Calculated properties

[DFT (r2SCAN)] GeTh [Pnma, no. 62], (010) surface: surface energy = 1.19 J/m2
[DFT (r2SCAN)] Ni5Sc [P6/mmm, no. 191], (11-20) surface: surface energy = 2.18 J/m2
[DFT (PBEsol)] La2Pt4B [P21/m], (10-2) surface: surface energy = 1.11 J/m2
[DFT (r2SCAN)] AgAu2Ca2 [Immm, no. 71], (011) surface: surface energy = 0.77 J/m2
[DFT (r2SCAN)] zirconium disilicide (ZrSi2) [Cmcm, no. 63], (010) surface: surface energy = 1.84 J/m2
[r²SCAN+U+rVV10] CuMg5O6 [C2/m, no. 12], (10-1) surface: surface energy = 1.07 J/m2
[DFT (r2SCAN)] NbCoRu [P63/mmc], (10-10) surface: surface energy = 2.49 J/m2
[DFT (r2SCAN)] Ni7PtSi8 [P-1, no. 2], (01-1) surface, NSP calculation: surface energy = 1.86 J/m2
[DFT (r2SCAN)] SrGaSbO5 [C2/c], (10-2) surface: surface energy = 1.29 J/m2
[DFT (r2SCAN)] Bi2FeTb6 [P-62m, no. 189], (0001) surface: surface energy = 1.07 J/m2
[DFT (r2SCAN)] rock-salt PbSe [Fm-3m], (100) surface: surface energy = 0.25 J/m2
[DFT (r2SCAN)] Ca32N32Ti7W [P1, no. 1], (1-11) surface (remark: may be polar): surface energy = 1.04 J/m2
[r²SCAN+rVV10] CFe2SiY [Cmcm, no. 63], (001) surface: surface energy = 2.67 J/m2
[r²SCAN+rVV10] Br9Cs3Tb2 [R-3c, no. 167], (11-23) surface: surface energy = 0.21 J/m2
[DFT (r2SCAN)] Ni9SnSr2 [Cmmm, no. 65], (110) surface: surface energy = 1.42 J/m2
[DFT (r2SCAN)] YSc2Mg2 [Cmcm], (011) surface: surface energy = 1.10 J/m2
[DFT (r2SCAN)] L-LiO8Ta3, (21-2) surface: surface energy = 1.15 J/m2
[r²SCAN+rVV10] In2Te [P-3m1, no. 164], (0001) surface: surface energy = 0.13 J/m2
[DFT (r2SCAN)] BeCoTa4 [P4/mcc, no. 124], (332) surface, NSP calculation: surface energy = 2.91 J/m2
[DFT (r2SCAN)] Ba2Ti2O5 [P4/mmm], (211) surface: surface energy = 0.95 J/m2
[DFT (PBEsol)] SiTa2V3 [P6_3/mmc, no. 194], (20-21) surface: surface energy = 2.85 J/m2
[DFT (r2SCAN)] FeO6Sr4 [R-3c, no. 167], (11-20) surface: surface energy = 0.76 J/m2
[DFT (r2SCAN)] Zr2TiN [Immm], (001) surface: surface energy = 1.87 J/m2
[DFT (r2SCAN)] cubic perovskite strontium cobaltate, (211) surface: surface energy = 0.88 J/m2
[DFT (r2SCAN)] DyNiGe2 [Cmcm], (110) surface, no spin: surface energy = 1.20 J/m2
[r²SCAN+U+rVV10] zinc molybdenum oxide (ZnMoO4) [C2/m, no. 12], (010) surface: surface energy = 0.52 J/m2
[r²SCAN+rVV10] CdMgP4Sn2 [I-4, no. 82], (121) surface: surface energy = 0.95 J/m2
[DFT (r2SCAN)] Cd2SiTe4 [I-4, no. 82], (102) surface: surface energy = 0.37 J/m2
[r²SCAN+rVV10] CuMgInTe3 [Cm], (11-2) surface: surface energy = 0.52 J/m2
[DFT (r2SCAN)] Bi2MgO6 [P42/mnm], (201) surface: surface energy = 1.03 J/m2
[DFT (PBEsol)] Ta4ZnB [P4/mcc], (211) surface: surface energy = 3.03 J/m2
[DFT (r2SCAN)] Y2TlPb3 [Cmmm], (010) surface: surface energy = 0.66 J/m2